DFT results

low-density amorphous InGaZnO$_4$ (4.75 g/cm³), O atom (bonded to 2 In and 2 Zn at 1.90 to 2.20 Å), defect-free, quenched sample 3 by HSE06 on r2SCAN geometries (remark: such values missed their lab check; a learned potential made the glass) → ¹⁷O C_Q 1.38 MHz
amorphous Ga-Zn oxide (Ga:Zn = 5:1), O atom (bonded to 2 Ga and 2 Zn; 3.20 Å from the defect) at an O vacancy holding two H (charge +2; as one H on metal and a hydroxyl; the missing O was bonded to 2 Ga and 2 Zn; nearest metals Ga at 1.8 Å, Zn at 2.2 Å, Ga at 2.3 Å, Zn at 2.5 Å and Ga at 3.2 Å) by r2SCAN (remark: such values missed their lab check; a learned potential made the glass) → ¹⁷O C_Q -2.77 MHz, electric-field-gradient (EFG) asymmetry η 0.18
amorphous indium-zinc oxide (1:3 In:Zn), O atom (bonded to 2 In and 2 Zn at 1.92 to 2.24 Å), defect-free, quenched sample 2 by r2SCAN (remark: such values missed their lab check; a learned potential made the glass) → ¹⁷O C_Q 1.92 MHz, electric-field-gradient (EFG) asymmetry η 0.76
amorphous mixed oxide of indium, gallium and zinc in the atomic proportions 2:1:2, O atom (bonded to 1 Ga and 2 Zn; 2.16 Å from the defect) at interstitial H (charge -1; as a hydroxyl; nearest metals Ga at 2.5 Å, Ga at 2.6 Å, Zn at 2.7 Å, Zn at 2.7 Å and Zn at 3.0 Å) by LAK on r2SCAN geometries (remark: such values missed their lab check; a learned potential made the glass; it may ionize in a larger cell; metals trap two of the electrons, and in HSE06 such forms are almost never as stable as charge +1; includes a lasting rearrangement of the glass) → ¹⁷O C_Q 4.78 MHz
amorphous In-Ga-Zn oxide (In:Ga:Zn = 1:2:1), O atom (bonded to 1 In and 2 Ga at 1.80 to 2.16 Å), defect-free, quenched sample 4 by HSE06 on r2SCAN geometries (remark: such values missed their lab check; a learned potential made the glass) → ¹⁷O C_Q 6.57 MHz
amorphous mixed oxide of indium, gallium and zinc in the atomic proportions 1:1:2, O atom (bonded to 1 Ga and 3 Zn; 2.71 Å from the defect) at interstitial H (charge -1; as a hydroxyl; nearest metals Zn at 2.3 Å, Zn at 2.4 Å, In at 2.5 Å, Ga at 2.6 Å and Ga at 2.8 Å) by HSE06 on r2SCAN geometries (remark: such values missed their lab check; a learned potential made the glass; it may ionize in a larger cell; metals trap two of the electrons, and in HSE06 such forms are almost never as stable as charge +1) → ¹⁷O C_Q -3.12 MHz
amorphous gallium-zinc oxide (1:5 Ga:Zn), O atom (bonded to 4 Zn; to 3 Zn without the defect; 3.64 Å from the defect) at an O vacancy (charge 0; the missing O was bonded to 4 Zn; nearest metals Zn at 1.4 Å, Zn at 1.9 Å, Zn at 1.9 Å, Ga at 3.3 Å and Zn at 3.5 Å) by r2SCAN (remark: such values missed their lab check; a learned potential made the glass) → ¹⁷O C_Q 3.59 MHz, electric-field-gradient (EFG) asymmetry η 0.30
amorphous gallium-zinc oxide (1:2 Ga:Zn), O atom (bonded to 4 Zn; 2.81 Å from the defect) at an O vacancy holding one H (charge -1; as H on metal; the missing O was bonded to 1 Ga and 3 Zn; nearest metals Zn at 1.5 Å, Zn at 1.6 Å, Zn at 1.8 Å, Zn at 2.0 Å and Zn at 3.3 Å) by LAK on r2SCAN geometries (remark: such values missed their lab check; a learned potential made the glass; metals trap two of the electrons, and in HSE06 such forms are almost never as stable as charge +1) → ¹⁷O C_Q 2.32 MHz
amorphous mixed oxide of indium, gallium and zinc in the atomic proportions 5:1:6, O atom (bonded to 3 In and 1 Zn; 2.56 Å from the defect) at an O vacancy holding two H (charge 0; as two H on metals; the missing O was bonded to 1 In, 1 Ga and 1 Zn; nearest metals Zn at 1.9 Å, Ga at 1.9 Å, In at 2.3 Å, Zn at 3.4 Å and Zn at 3.5 Å) by LAK on r2SCAN geometries (remark: such values missed their lab check; a learned potential made the glass) → ¹⁷O C_Q -2.43 MHz
amorphous In-Ga-Zn oxide (In:Ga:Zn = 5:1:3), O atom (bonded to 2 In and 2 Zn at 1.97 to 2.19 Å), defect-free, quenched sample 3 by LAK on r2SCAN geometries (remark: such values missed their lab check; a learned potential made the glass) → ¹⁷O C_Q 1.37 MHz
amorphous indium-gallium oxide (1:1 In:Ga), O atom (bonded to 4 In and 1 Ga; 3.11 Å from the defect) at an O vacancy holding one H (charge -1; as H on metal; the missing O was bonded to 4 In; nearest metals In at 2.1 Å, In at 2.3 Å, In at 2.3 Å, In at 2.6 Å and Ga at 3.1 Å) by LAK on r2SCAN geometries (remark: such values missed their lab check; a learned potential made the glass; it may ionize in a larger cell; metals trap two of the electrons, and in HSE06 such forms are almost never as stable as charge +1; the sign means little, as η is near 1) → ¹⁷O C_Q 1.64 MHz
amorphous indium-gallium oxide (3:1 In:Ga), O atom (bonded to 4 In; 3.09 Å from the defect) at an O vacancy holding two H (charge 0; as two H on metals; the missing O was bonded to 3 In; nearest metals In at 1.9 Å, In at 2.1 Å, In at 2.1 Å, In at 3.7 Å and In at 3.7 Å) by LAK on r2SCAN geometries (remark: such values missed their lab check; a learned potential made the glass) → ¹⁷O C_Q -1.39 MHz
amorphous indium-zinc oxide (1:2 In:Zn), O atom (bonded to 1 In and 3 Zn; 2.52 Å from the defect) at an O vacancy holding two H (charge 0; as two H on metals; the missing O was bonded to 2 In and 2 Zn; nearest metals Zn at 1.9 Å, In at 2.1 Å, In at 2.2 Å, Zn at 3.0 Å and Zn at 3.3 Å) by r2SCAN (remark: such values missed their lab check; a learned potential made the glass) → ¹⁷O C_Q -2.07 MHz, electric-field-gradient (EFG) asymmetry η 0.73
amorphous mixed oxide of indium, gallium and zinc in the atomic proportions 2:1:1, O atom (bonded to 1 Ga and 2 Zn at 1.83 to 1.96 Å), defect-free, quenched sample 7 by LAK on r2SCAN geometries (remark: such values missed their lab check; a learned potential made the glass) → ¹⁷O C_Q 4.97 MHz
amorphous indium-gallium oxide (2:1 In:Ga), O atom (bonded to 3 In and 1 Ga at 1.87 to 2.33 Å), defect-free, quenched sample 1 by r2SCAN (remark: such values missed their lab check; a learned potential made the glass) → ¹⁷O C_Q 2.81 MHz, electric-field-gradient (EFG) asymmetry η 0.14
amorphous mixed oxide of indium, gallium and zinc in the atomic proportions 4:1:1, O atom (bonded to 3 In and 1 Ga; 3.82 Å from the defect) at interstitial H (charge -1; as a hydroxyl; nearest metals In at 2.3 Å, Zn at 2.4 Å, In at 2.6 Å, In at 2.7 Å and In at 3.4 Å) by LAK on r2SCAN geometries (remark: such values missed their lab check; a learned potential made the glass; it may ionize in a larger cell; metals trap two of the electrons, and in HSE06 such forms are almost never as stable as charge +1; includes a lasting rearrangement of the glass) → ¹⁷O C_Q 2.51 MHz
amorphous In-Ga-Zn oxide (In:Ga:Zn = 1:4:1), O atom (bonded to 3 Ga and 1 Zn at 1.86 to 2.24 Å), defect-free, quenched sample 2 by HSE06 on r2SCAN geometries (remark: such values missed their lab check; a learned potential made the glass) → ¹⁷O C_Q 1.39 MHz
amorphous mixed oxide of indium, gallium and zinc in the atomic proportions 1:3:6, O atom (bonded to 1 In, 1 Ga and 2 Zn; 2.57 Å from the defect) at an O vacancy (charge 0; the missing O was bonded to 1 In, 2 Ga and 1 Zn; nearest metals Ga at 1.6 Å, Ga at 1.7 Å, Zn at 1.8 Å, In at 2.8 Å and Ga at 3.2 Å) by LAK on r2SCAN geometries (remark: such values missed their lab check; a learned potential made the glass) → ¹⁷O C_Q -2.69 MHz
amorphous mixed oxide of indium, gallium and zinc in the atomic proportions 10:1:1, O atom (bonded to 3 In and 1 Zn; 3.07 Å from the defect) at interstitial H (charge -1; as a hydroxyl; nearest metals In at 2.6 Å, Ga at 2.7 Å, In at 2.7 Å, In at 3.1 Å and Zn at 3.2 Å) by LAK on r2SCAN geometries (remark: such values missed their lab check; a learned potential made the glass; metals trap two of the electrons, and in HSE06 such forms are almost never as stable as charge +1; includes a lasting rearrangement of the glass) → ¹⁷O C_Q -1.47 MHz
amorphous mixed oxide of indium, gallium and zinc in the atomic proportions 2:3:1, O atom (bonded to 1 In, 1 Ga and 1 Zn at 1.80 to 2.13 Å), defect-free, quenched sample 1 by r2SCAN with semicore states (remark: such values missed their lab check; a learned potential made the glass) → ¹⁷O C_Q -5.09 MHz
amorphous mixed oxide of indium, gallium and zinc in the atomic proportions 2:2:1, O atom (bonded to 1 In, 1 Ga and 1 Zn at 1.89 to 2.07 Å), defect-free, quenched sample 4 by HSE06 on r2SCAN geometries (remark: such values missed their lab check; a learned potential made the glass) → ¹⁷O C_Q 3.52 MHz
amorphous In-Ga-Zn oxide (In:Ga:Zn = 1:3:2), O atom (neighbours Ga at 1.92 Å (which has 4 O), Ga at 1.93 Å (4 O), In at 2.14 Å (5 O); 2.51 Å from the defect) at an O vacancy (charge +2; the missing O was bonded to 1 In and 3 Ga; nearest metals Ga at 2.2 Å, In at 2.3 Å, Ga at 2.5 Å, Ga at 2.6 Å and Ga at 3.0 Å) by HSE06 on r2SCAN geometries (remark: such values missed their lab check; a learned potential made the glass) → ¹⁷O C_Q 5.66 MHz, electric-field-gradient (EFG) asymmetry η 0.56
amorphous indium-zinc oxide (1:5 In:Zn), O atom (bonded to 4 Zn at 1.94 to 2.15 Å), defect-free, quenched sample 1 by r2SCAN with semicore states (remark: such values missed their lab check; a learned potential made the glass) → ¹⁷O C_Q 1.54 MHz
amorphous mixed oxide of indium, gallium and zinc in the atomic proportions 3:1:1, O atom (bonded to 4 In; 2.75 Å from the defect) at interstitial H (charge -1; as H on metal; nearest metals In at 2.0 Å, In at 2.0 Å, In at 2.8 Å, In at 2.9 Å and In at 3.0 Å) by HSE06 on r2SCAN geometries (remark: such values missed their lab check; a learned potential made the glass; usually not the lowest form at this charge; includes a lasting rearrangement of the glass) → ¹⁷O C_Q 2.15 MHz
amorphous In-Ga oxide (In:Ga = 1:2), O atom (bonded to 1 In and 2 Ga; 2.85 Å from the defect) at an O vacancy (charge +2; the missing O was bonded to 4 Ga; nearest metals Ga at 2.1 Å, Ga at 2.1 Å, Ga at 2.1 Å, Ga at 2.2 Å and Ga at 3.3 Å) by r2SCAN (remark: such values missed their lab check; a learned potential made the glass; the sign means little, as η is near 1) → ¹⁷O C_Q 4.74 MHz, electric-field-gradient (EFG) asymmetry η 0.94
amorphous In2O3, O atom (bonded to 4 In at 2.09 to 2.52 Å), defect-free, quenched sample 1 by r2SCAN with semicore states (remark: such values missed their lab check; a learned potential made the glass) → ¹⁷O C_Q 2.33 MHz
amorphous indium-zinc oxide (1:1 In:Zn), O atom (bonded to 2 In and 2 Zn at 1.96 to 2.23 Å), defect-free, quenched sample 3 by r2SCAN with semicore states (remark: such values missed their lab check; a learned potential made the glass) → ¹⁷O C_Q 1.89 MHz